compound; symmetry; case; method; remark; result
CdGa4Sb4Se; R3m; -; PET-MAD-S 1.6 (machine-learned potential); -; "Hill shear modulus 25.75 GPa; Young's modulus (Voigt–Reuss–Hill average) 65.49 GPa; elastic constant C11 86.19 GPa; elastic constant C12 29.96 GPa; elastic constant C13 25.63 GPa; elastic constant C33 95.25 GPa"
CrMg6; Fm-3m; -; PET-OMat-S (machine-learned potential); not the ground state; "Hill shear modulus 20.39 GPa; Young's modulus (Voigt–Reuss–Hill average) 51.24 GPa; elastic constant C11 47.38 GPa; elastic constant C12 28.93 GPa; elastic constant C44 34.40 GPa; VRH Poisson's ratio 0.257"
BaCuSbTe3; P2_1/m; -; MACE-MPA-0 (machine-learned potential); -; "Hill shear modulus 14.56 GPa; Young's modulus (Voigt–Reuss–Hill average) 36.77 GPa; VRH Poisson's ratio 0.263; isotropic aggregate V_P 2.804 km s⁻¹; aggregate shear-wave velocity V_S 1.591 km s⁻¹; Debye temperature from elastic constants 162.7 K"
FrAg2CuTe2; C2/m; on the lattice of FrAg2CuSe2; GGA-PBEsol; -; "Hill shear modulus 9.62 GPa; Young's modulus (Voigt–Reuss–Hill average) 25.00 GPa; VRH Poisson's ratio 0.300; isotropic aggregate V_P 2.267 km s⁻¹; aggregate shear-wave velocity V_S 1.212 km s⁻¹"
MgCdNi4Ga2; Cmmm; -; MACE-MPA-0 (machine-learned potential); -; "Hill shear modulus 32.42 GPa; Young's modulus (Voigt–Reuss–Hill average) 89.58 GPa; VRH Poisson's ratio 0.382; isotropic aggregate V_P 4.644 km s⁻¹; aggregate shear-wave velocity V_S 2.032 km s⁻¹; Debye temperature from elastic constants 286.8 K"
Hf2MnFeIr2Al2; P-4m2; -; PET-OMat-S (machine-learned potential); -; "Hill shear modulus 89.92 GPa; Young's modulus (Voigt–Reuss–Hill average) 232.8 GPa; elastic constant C11 309.4 GPa; elastic constant C12 130.1 GPa; elastic constant C13 128.0 GPa; elastic constant C33 310.8 GPa"
CsCN; Pmmn; -; vdW-DF3-opt1; -; "Hill shear modulus 3.09 GPa; Young's modulus (Voigt–Reuss–Hill average) 8.67 GPa; VRH Poisson's ratio 0.403; isotropic aggregate V_P 2.516 km s⁻¹; aggregate shear-wave velocity V_S 1.015 km s⁻¹"
Y4GeSe3; P2/c; -; SevenNet-0 (machine-learned potential); -; "Hill shear modulus 23.05 GPa; Young's modulus (Voigt–Reuss–Hill average) 62.66 GPa; VRH Poisson's ratio 0.359; isotropic aggregate V_P 4.325 km s⁻¹; aggregate shear-wave velocity V_S 2.027 km s⁻¹; Debye temperature from elastic constants 233.5 K"
LiGaSnSe4; Aem2; -; PET-OMAD-S (machine-learned potential); -; "Hill shear modulus 14.79 GPa; Young's modulus (Voigt–Reuss–Hill average) 36.54 GPa; highest Γ-point phonon frequency of the simulation cell 383.4 cm⁻¹; ΔE relative to the I-4 configuration 38.82 meV atom⁻¹; VRH Poisson's ratio 0.235; isotropic aggregate V_P 2.989 km s⁻¹"
NbIr2Co; Ama2; -; SevenNet-0 (machine-learned potential); -; "Hill shear modulus 52.98 GPa; Young's modulus (Voigt–Reuss–Hill average) 149.1 GPa; VRH Poisson's ratio 0.407; isotropic aggregate V_P 4.671 km s⁻¹; aggregate shear-wave velocity V_S 1.847 km s⁻¹; Debye temperature from elastic constants 256.5 K"
half-Heusler LiInSn; F-43m; -; MACE-MPA-0 (machine-learned potential); -; "Hill shear modulus 9.10 GPa; Young's modulus (Voigt–Reuss–Hill average) 24.83 GPa; elastic constant C11 39.19 GPa; elastic constant C12 26.29 GPa; elastic constant C44 11.45 GPa; VRH Poisson's ratio 0.365"
Ta2CrRu; P4/mmm; -; PET-OMat-S (machine-learned potential); -; "Hill shear modulus 98.03 GPa; Young's modulus (Voigt–Reuss–Hill average) 258.5 GPa; elastic constant C11 400.4 GPa; elastic constant C12 157.6 GPa; elastic constant C13 151.8 GPa; elastic constant C33 412.1 GPa"
LuAsO3; R3m; -; LDA; -; "Hill shear modulus 25.60 GPa; Young's modulus (Voigt–Reuss–Hill average) 69.84 GPa; elastic constant C11 173.8 GPa; elastic constant C12 113.5 GPa; elastic constant C13 59.47 GPa"
ordered Cs0.5K2.5As; P3m1; -; r²SCAN; -; "Hill shear modulus 6.19 GPa; Young's modulus (Voigt–Reuss–Hill average) 16.19 GPa; elastic constant C11 24.34 GPa; elastic constant C12 12.49 GPa; elastic constant C13 6.22 GPa"
TiIn3C3; P6_3/mmc; constrained to the ScIn3C3 lattice; PET-OMat-S (machine-learned potential); -; "Hill shear modulus 23.82 GPa; Young's modulus (Voigt–Reuss–Hill average) 65.55 GPa; elastic constant C11 146.6 GPa; elastic constant C12 123.4 GPa; elastic constant C13 62.63 GPa; elastic constant C33 83.10 GPa"
Ta2Ru2SiGe; Pm; -; MACE-MPA-0 (machine-learned potential); -; "Hill shear modulus 64.82 GPa; Young's modulus (Voigt–Reuss–Hill average) 173.2 GPa; VRH Poisson's ratio 0.336; isotropic aggregate V_P 4.693 km s⁻¹; aggregate shear-wave velocity V_S 2.333 km s⁻¹; Debye temperature from elastic constants 313.0 K"
CsCdSbP2; C2/m; -; PET-MAD-S 1.6 (machine-learned potential); -; "Hill shear modulus 14.14 GPa; Young's modulus (Voigt–Reuss–Hill average) 36.22 GPa; VRH Poisson's ratio 0.281; isotropic aggregate V_P 3.167 km s⁻¹; aggregate shear-wave velocity V_S 1.747 km s⁻¹; Debye temperature from elastic constants 185.0 K"
CeRuSbO; P4/nmm; -; MACE-MPA-0 (machine-learned potential); -; "Hill shear modulus 51.73 GPa; Young's modulus (Voigt–Reuss–Hill average) 132.3 GPa; elastic constant C11 178.5 GPa; elastic constant C12 95.69 GPa; elastic constant C13 78.83 GPa; elastic constant C33 96.52 GPa"
K5CuAs2; R-3m; -; GGA-PBEsol; -; "Hill shear modulus 7.71 GPa; Young's modulus (Voigt–Reuss–Hill average) 20.43 GPa; elastic constant C11 36.47 GPa; elastic constant C12 15.99 GPa; elastic constant C13 4.78 GPa"
Cd2Zn4S5Se; P3m1; -; Stillinger-Weber (force field); -; "Hill shear modulus 34.01 GPa; Young's modulus (Voigt–Reuss–Hill average) 89.49 GPa; elastic constant C11 132.7 GPa; elastic constant C12 57.69 GPa; elastic constant C13 53.98 GPa; elastic constant C33 131.7 GPa"
CuCo3; P-6m2; -; MACE-MPA-0 (machine-learned potential); -; "Hill shear modulus 76.08 GPa; Young's modulus (Voigt–Reuss–Hill average) 199.4 GPa; elastic constant C11 296.5 GPa; elastic constant C12 149.3 GPa; elastic constant C13 88.65 GPa; elastic constant C33 333.5 GPa"
Cs2CaMgAg2S4; C222; -; SevenNet-0+D3(BJ) (machine-learned potential); -; "Hill shear modulus 10.41 GPa; Young's modulus (Voigt–Reuss–Hill average) 27.34 GPa; VRH Poisson's ratio 0.314; isotropic aggregate V_P 3.107 km s⁻¹; aggregate shear-wave velocity V_S 1.619 km s⁻¹; Debye temperature from elastic constants 177.2 K"
HfTaO4; P-42_1m; -; PET-OMat-S (machine-learned potential); -; "Hill shear modulus 86.69 GPa; Young's modulus (Voigt–Reuss–Hill average) 230.7 GPa; elastic constant C11 286.7 GPa; elastic constant C12 209.6 GPa; elastic constant C13 174.0 GPa; elastic constant C33 353.1 GPa"
Ag5Al3; P3m1; -; EAM (force field); -; "Hill shear modulus 28.26 GPa; Young's modulus (Voigt–Reuss–Hill average) 77.27 GPa; elastic constant C11 148.8 GPa; elastic constant C12 86.28 GPa; elastic constant C13 65.05 GPa; elastic constant C33 144.8 GPa"